Simulation summary

When a Ga atom (bonded to 4 O at 1.76 to 1.87 Å) in gallium zinc oxide (amorphous, 2 Ga per 1 Zn) (defect-free, quenched sample 1) is calculated with HSE06 on r2SCAN geometries (remark: such values missed their lab check; a learned potential made the glass; the sign means little, as η is near 1), the quadrupole coupling C_Q of ⁷¹Ga is -20.4 MHz. When a Ga atom (bonded to 4 O; 3.79 Å from the defect) at interstitial H (charge -1; as H on metal; nearest metals In at 1.9 Å, In at 1.9 Å, Zn at 2.9 Å, Ga at 3.1 Å and Zn at 3.7 Å) in a-InGaZnO4 obtained at a quenching rate of 270 K ps⁻¹ is calculated with LAK on r2SCAN geometries (remark: such values missed their lab check; a learned potential made the glass; usually not the lowest form at this charge), the quadrupole coupling C_Q of ⁷¹Ga is 35.9 MHz. When a Ga atom (bonded to 4 O at 1.80 to 1.87 Å) in amorphous indium gallium zinc oxide with an atomic ratio of In:Ga:Zn = 3:1:2 (defect-free, quenched sample 1) is calculated with LAK on r2SCAN geometries (remark: such values missed their lab check; a learned potential made the glass), the quadrupole coupling C_Q of ⁷¹Ga is -16.9 MHz. When a Ga atom (bonded to 5 O and 1 H; to 5 O without the defect; 2.08 Å from the defect) at an O vacancy holding two H (charge 0; as two H on metals; the missing O was bonded to 3 Ga; nearest metals Ga at 1.7 Å, Ga at 1.9 Å, Ga at 2.1 Å, Ga at 2.9 Å and Ga at 3.2 Å) in a-Ga2O3 is calculated with r²SCAN (remark: such values missed their lab check; a learned potential made the glass), the quadrupole coupling C_Q of ⁷¹Ga is -10.0 MHz and the field-gradient asymmetry η is 0.42. We ran LAK on r2SCAN geometries on a Ga atom (bonded to 6 O; 3.30 Å from the defect) at an O vacancy holding two H (charge +2; as one H on metal and a hydroxyl; the missing O was bonded to 1 In and 2 Ga; nearest metals Ga at 1.6 Å, In at 2.1 Å, Ga at 2.7 Å, Ga at 3.0 Å and In at 3.2 Å) in amorphous In-Ga oxide (In:Ga = 1:1) (remark: such values missed their lab check; a learned potential made the glass) and found that its quadrupole coupling C_Q of ⁷¹Ga is -13.8 MHz. When a Ga atom (bonded to 4 O; 3.83 Å from the defect) at an O vacancy holding two H (charge +2; as one H on metal and a hydroxyl; the missing O was bonded to 2 Ga and 1 Zn; nearest metals Ga at 1.8 Å, Ga at 1.9 Å, Zn at 2.3 Å, Zn at 2.7 Å and Zn at 3.6 Å) in gallium zinc oxide (amorphous, 1 Ga per 2 Zn) is calculated with LAK on r2SCAN geometries (remark: such values missed their lab check; a learned potential made the glass), the quadrupole coupling C_Q of ⁷¹Ga is 9.4 MHz. We ran r²SCAN on a Ga atom (bonded to 4 O at 1.82 to 1.94 Å) in amorphous In-Ga-Zn oxide (In:Ga:Zn = 2:1:1) (defect-free, quenched sample 5) (remark: such values missed their lab check; a learned potential made the glass) and found that its quadrupole coupling C_Q of ⁷¹Ga is -21.2 MHz and its field-gradient asymmetry η is 0.49. We ran LAK on r2SCAN geometries on a Ga atom (bonded to 4 O at 1.82 to 1.86 Å) (the 2nd highest in coupling of 3 such) in amorphous Ga-Zn oxide (Ga:Zn = 5:1) (defect-free, quenched sample 1) (remark: such values missed their lab check; a learned potential made the glass) and found that its quadrupole coupling C_Q of ⁷¹Ga is 7.6 MHz. We ran r²SCAN on a Ga atom (bonded to 5 O; 3.77 Å from the defect) at an O vacancy holding one H (charge +1; as H on metal; the missing O was bonded to 3 In; nearest metals In at 2.1 Å, In at 2.2 Å, In at 2.4 Å, In at 3.1 Å and In at 3.2 Å) in amorphous indium gallium zinc oxide with an atomic ratio of In:Ga:Zn = 4:2:3 (remark: such values missed their lab check; a learned potential made the glass) and found that its quadrupole coupling C_Q of ⁷¹Ga is -23.5 MHz and its field-gradient asymmetry η is 0.56. When a Ga atom (bonded to 6 O at 1.91 to 2.16 Å) in amorphous indium gallium zinc oxide with an atomic ratio of In:Ga:Zn = 1:4:1 (defect-free, quenched sample 1) is calculated with r2SCAN with semicore states (remark: such values missed their lab check; a learned potential made the glass), the quadrupole coupling C_Q of ⁷¹Ga is -9.5 MHz. When a Ga atom (with a share of the trapped electrons; neighbours O at 1.86, 1.88 and 1.89 Å; nearest metal In at 2.74 Å; 1.31 Å from the defect) at an O vacancy holding one H (charge -1; as H on metal; the missing O was bonded to 3 In and 1 Ga; nearest metals Ga at 1.3 Å, In at 1.7 Å, In at 2.6 Å, In at 2.6 Å and In at 3.7 Å) in indium gallium oxide (amorphous, 3 In per 1 Ga) is calculated with r²SCAN (remark: such values missed their lab check; a learned potential made the glass; metals trap two of the electrons, and in HSE06 such forms are almost never as stable as charge +1), the quadrupole coupling C_Q of ⁷¹Ga is 35.8 MHz and the field-gradient asymmetry η is 0.32. When a Ga atom (bonded to 3 O and 1 H; to 4 O without the defect; 1.71 Å from the defect) at an O vacancy holding one H (charge +1; as H on metal; the missing O was bonded to 3 Ga; nearest metals Ga at 1.7 Å, Ga at 1.9 Å, Ga at 2.0 Å, Zn at 3.5 Å and Zn at 3.5 Å) in amorphous indium gallium zinc oxide with an atomic ratio of In:Ga:Zn = 1:3:2 is calculated with HSE06 on r2SCAN geometries (remark: such values missed their lab check; a learned potential made the glass), the quadrupole coupling C_Q of ⁷¹Ga is 35.2 MHz.